{"compound": "InPd5As", "space_group": "P4/mmm", "method": "r2SCAN meta-GGA", "magnetization M [μB/atom]": 0.00}
{"compound": "La3CI6", "space_group": "P-1", "method": "r2SCANh", "magnetization M [μB/atom]": 0.00}
{"compound": "YNiB2", "space_group": "Pnma", "method": "r2SCAN meta-GGA", "magnetization M [μB/atom]": 0.00}
{"compound": "Nb2V4O9", "space_group": "P-3c1", "method": "r2SCAN+U", "magnetization M [μB/atom]": 0.00}
{"compound": "Hf4AsN4Br2", "space_group": "R-3m", "method": "r2SCAN+rVV10", "magnetization M [μB/atom]": 0.00}
{"compound": "ordered Cd0.75Zn0.25S", "space_group": "I-42m", "method": "r2SCAN+rVV10", "magnetization M [μB/atom]": 0.00}
{"compound": "Sc2Bi2La2Sr3O7", "space_group": "I4/mmm", "method": "r2SCAN meta-GGA", "magnetization M [μB/atom]": 0.00}
{"compound": "MgAl10O16", "space_group": "R3m", "method": "r2SCAN meta-GGA", "magnetization M [μB/atom]": 0.00}